First-principles data

β-ZrF4(100) with one added ZrF4 unit, ligand transfer F* + HBr → Br* + HF, which hands Br to the added Zr atom (originally bonded to 6 F), 1.54 nm² cell
functional: ωB97M-V//r2SCAN+rVV10
remark: not checked against measurements
energy of the most strongly bound state found relative to the separated reactants: -0.51 eV
energy of the separated products relative to the most strongly bound state found: 0.82 eV

fluorine-passivated β-Ga$_{2}$O$_{3}$(010) with 11.6 fluorine atoms per nm², ligand transfer F* + TiCl4 → Cl* + TiFCl3, which hands Cl to a top Ga atom (originally bonded to 3 F and 2 O), 1.37 nm^2 surface supercell
functional: ωB97M-V//r2SCAN+rVV10
remark: not checked against measurements; the surface is metastable, as it has a lower form
energy of the most strongly bound state found relative to the separated reactants: -2.04 eV
energy of the separated products relative to the most strongly bound state found: 1.41 eV